Calculated properties

Calculations on tetragonal cadmium diarsenide (CdAs2) (space group I4122, #98) (under uniaxial strain of -0.8% in the [110] direction) with PBEsol yield an atomic volume of 24.5 A^3/atom.
Calculations on orthorhombic Ba2Sb2O7 (space group Imma, #74) with HSE06 yield a density of 6.467 g/cc, an average nearest-neighbor distance ⟨dNN⟩ of 2.076 Å, a lattice parameter a of 7.662 Å, a b-axis lattice constant of 10.60 Å, a cell parameter along the c axis of 7.972 Å and a mean bond length between the Sb site and its 6 nearest neighbours of 2.011 Å.